DFT results

Calculations on Pb5STeSe3 in Imm2, no. 44 with GFN1-xTB (tight binding) (remark: doubtful: the cell and its end members may not have kept one structure) yield an energy of mixing from Pb5SSe4 and Pb5STe4 in the Immm structure of 13.48 meV/atom.

Calculations on orthorhombic Pb$_{5}$STe$_{2}$Se$_{2}$ in No. 44 with SevenNet-l3i5 (machine-learned potential) (remark: doubtful: the cell and its end members may not have kept one structure) yield an energy of mixing from Pb5SSe4 and Pb5STe4 in the Immm structure of 12.48 meV/atom.